{"formula": "La3Zn2Si", "sg": "P4/mmm", "xc": "SCAN", "remark": "doubtful: it includes the strain energy of another functional's geometry", "formation energy per atom [eV atom⁻¹]": -0.4}
{"formula": "ordered FeSn1.5Si0.5", "sg": "I4mm", "xc": "AM05", "remark": "doubtful: it includes the strain energy of another functional's geometry", "formation energy per atom [eV atom⁻¹]": 0.0}
{"formula": "Cd2Hg2Zn3Te7", "sg": "R3m", "xc": "r2SCAN meta-GGA", "formation energy per atom [eV atom⁻¹]": -0.4}
{"formula": "ordered Mg0.75Zn0.25ZrBi", "sg": "I4mm", "xc": "r2SCAN meta-GGA", "formation energy per atom [eV atom⁻¹]": -0.4}